Within DFT-HSE06, the (0001) face of Pt3Al2 in #194 (d_slab = 13.0 Å) is found to have a workfunction of 4.85 eV.
Within DFT (LDA), the (11-20) face of TaCrAlC in #187 (d_slab = 7.4 Å) (remark: doubtful) is found to have a workfunction of 3.84 eV.